Calculated properties

1. ordered Cd₀.₂₅Hg₀.₇₅S₀.₅Te₀.₅ in R3m, no. 160, (11-20) slab, 10.9 Å thick: DFT-r2SCAN VBM depth below vacuum 5.46 eV
2. Pd6NiIn5 in Immm, (001) surface, 6.5 Å film: DFT (LDA) mean density of states in a window of roughly ±0.2 eV centred on EF 0.490 states/eV per atom
3. NaLi₂H₃N₂ in Pm, no. 6: B1WC calculated maximum gap around the Fermi energy 2.424 eV, calculated energy of the lowest unoccupied state relative to the highest occupied state 2.424 eV
4. Cu2CdGeTe4 in I-42m, Bi substituting for Te, 12.5% Bi: DFT-r2SCAN cell parameter a 6.170 Å, c-axis length 12.14 Å, average distance from the dopant site to its 4 nearest neighbors 2.705 Å, ΔV/V (per-atom volumes) 0.780 %
5. Lu₄Sc₂IrO₁₂ in P1, no. 1: DFT-r2SCAN calculated E_gap 0.80 eV
6. Ti₇Cr₆ in R-3m, no. 166, (10-11) slab, 8.2 Å thick: DFT-HSE06 mean density of states in a window of roughly ±0.2 eV centred on EF 0.688 states/eV per atom
7. Fe3Co2 in I4/mmm, (001) surface, 14.1 Å film: DFT-HSE06 mean density of states in a window of roughly ±0.2 eV centred on EF 0.371 states/eV per atom, spin polarization ratio near the Fermi energy -37.81 %, largest local spin magnetic moment μ_spin 3.444 μ_B
8. RuNi₂Cu in R3m, no. 160, (11-20) slab, 5.1 Å thick: PET-OMat-S (machine-learned potential) surface energy γ 2.23 J m-2